Calculated properties

HSE06 predicts that an Al vacancy near the SiO2/polar-Al0.25Ga0.75N interfaces (Al0.25Ga0.75N side of interface 1 (metal face (0001), against SiO2), 5.9 Å deep, coordinated by 4 N) (remark: one site in one model; shallow levels aren't counted; the defect moves or rebonds away from this site; includes a wider rearrangement of the stack; a broken-symmetry spin state) has a stable charge with the Fermi level at the VBM of Al0.25Ga0.75N of 4 e and a stable charge with the Fermi level at the CBM of Al0.25Ga0.75N of -3 e.